| Crystal | Symmetry | Case | Theory | Remark | Result | experiment |
|---|---|---|---|---|---|---|
| SrAc₂S₂H₄ | I4/mmm | - | DFT (PBEsol) | - | m_h* (harmonic average over directions) 0.409 mₑ; G_Hill 40.14 GPa; modulus of elasticity (Hill average) 98.95 GPa; elastic stiffness c11 133.3 GPa; elastic stiffness c12 46.93 GPa | - |
| Sn₅S₈Se₂ | C2/m | two-dimensional structure, 1 layer | r²SCAN+D3(BJ)-ATM | - | m_h* (harmonic average over directions) 0.423 mₑ | - |
| Tl₂O₂ClBr | Pmm2 | - | rVV10 | doubtful | m_h* (harmonic average over directions) 1.550 mₑ | - |
| ScInTe₃ | Cmc2₁ | two-dimensional structure, 2 layers | r2SCAN meta-GGA | - | m_h* (harmonic average over directions) 0.241 mₑ | - |
| Bi₃Sb₃S₄Te₅ | P1 | - | DFT-LDA | - | m_h* (harmonic average over directions) 0.282 mₑ | - |
| zinc metasilicate | R3c | - | HSE06 hybrid DFT | - | m_h* (harmonic average over directions) 2.073 mₑ | - |
| Al₅As₂Sb₃ | Cm | - | OFR2 | - | m_h* (harmonic average over directions) 0.223 mₑ | - |
| CaHgO₂ | P6₃/mmc | - | r2SCAN meta-GGA | - | m_h* (harmonic average over directions) 1.223 mₑ | - |
| K₂SbBr₅ | C2 | - | DFT (PBEsol) | - | m_h* (harmonic average over directions) 0.928 mₑ | - |
| Cs₂Cd₂SPo₂ | C2/m | - | DFT (PBEsol) | - | m_h* (harmonic average over directions) 0.339 mₑ; G_Hill 8.14 GPa; modulus of elasticity (Hill average) 20.90 GPa; Hill-averaged Poisson ratio 0.283; polycrystalline longitudinal elastic wave velocity v_l 2.143 km/s | - |
| Sr₂MgBi₂ | Cmc2₁ | - | r2SCAN meta-GGA | - | m_h* (harmonic average over directions) 0.216 mₑ; G_Hill 18.71 GPa; modulus of elasticity (Hill average) 46.58 GPa; Hill-averaged Poisson ratio 0.245; polycrystalline longitudinal elastic wave velocity v_l 3.115 km/s; isotropic aggregate V_S 1.811 km/s | - |
| Sn₂ZnO₃ | Pmn2₁ | two-dimensional structure, 1 layer | DFT-LDA | doubtful | m_h* (harmonic average over directions) 2.042 mₑ | - |
| MgAg₂SiS₄ | I-42m | - | r²SCAN+D3(BJ) | - | m_h* (harmonic average over directions) 1.148 mₑ | - |
| MgCu₂SiSe₃Te | Cm | - | PBEsol+U | doubtful | m_h* (harmonic average over directions) 0.344 mₑ | - |
| La₂Al₂SiGeO₁₀ | C2 | - | DFT (PBEsol) | doubtful | m_h* (harmonic average over directions) 3.032 mₑ | - |
| HgAlGaSe₂ | C2/m | - | DFT-LDA | - | m_h* (harmonic average over directions) 0.245 mₑ; excess enthalpy over a mechanical mixture of C2/m HgGa₂Se₂ and C2/m HgAl₂Se₂ -15.09 meV per atom | - |
| zinc-blende cadmium selenide | F-43m | - | r2SCAN meta-GGA | - | m_h* (harmonic average over directions) 0.228 mₑ | CdSe (P63mc): hole mass 0.6 m_e |
| GaAl₄InP₃Sb₃ | Pm | - | TM | doubtful: the cell isn't fully relaxed | m_h* (harmonic average over directions) 0.263 mₑ; excess enthalpy over a mechanical mixture of Pmm2 GaAl₅P₃Sb₃ and Pmm2 GaIn₅P₃Sb₃ 5.505 meV per atom | - |
| GaAl₄P₄As | Cm | - | DFT (PBEsol) | - | m_h* (harmonic average over directions) 0.332 mₑ; G_Hill 45.51 GPa; modulus of elasticity (Hill average) 115.5 GPa; Hill-averaged Poisson ratio 0.269; empirically predicted hardness H_V 6.871 GPa | - |
| NaLiWO₄ | R3 | - | r2SCAN meta-GGA | doubtful | m_h* (harmonic average over directions) 7.905 mₑ | - |
| Ca4HfPtO8 | P2/m | - | r2SCAN meta-GGA | doubtful | m_h* (harmonic average over directions) 4.208 mₑ | - |
| K₂NaLiTe₂ | P-4m2 | - | HSE06 hybrid DFT | doubtful | m_h* (harmonic average over directions) 0.719 mₑ | - |
| Na₄Zn₂TiSnS₂Se₆ | Cm | - | HSE06 hybrid DFT | doubtful | m_h* (harmonic average over directions) 1.008 mₑ | - |
| Li8ZnCdN4 | P2/m | - | DFT (PBEsol) | - | m_h* (harmonic average over directions) 1.177 mₑ; G_Hill 43.97 GPa; modulus of elasticity (Hill average) 108.4 GPa; max. Γ phonon freq. (computed cell) 680.0 cm-1; median photon energy hν for optical transitions 4.154 eV; excess enthalpy over a mechanical mixture of R-3m Li₄ZnN₂ and R-3m Li₄CdN₂ 7.204 meV per atom | - |